Computed values

r²SCAN, of the electrons alone, at long wavelengths run on sodium palladium fluoride (Na2PdF4) (P21/c) finished: optical anisotropy Δn = 0.062, optical refractive index = 1.533
r²SCAN, of the electrons alone, at long wavelengths run on potassium beryllium fluoride (KBe2F5) (P321) finished: optical anisotropy Δn = 0.010, optical refractive index = 1.359
r²SCAN, of the electrons alone, at long wavelengths run on ScZr2O5Br (Pmmn) finished: optical anisotropy Δn = 0.165, optical refractive index = 2.121
r²SCAN, of the electrons alone, at long wavelengths run on silver bismuth cadmium selenide (AgBiCdSe3) (P3m1) finished: optical anisotropy Δn = 0.219, optical refractive index = 4.002